| crystal | symmetry | functional | volume [Å³/atom] |
|---|---|---|---|
| Hf3W2Ge3C | P63/mcm | r²SCAN | 15.5 |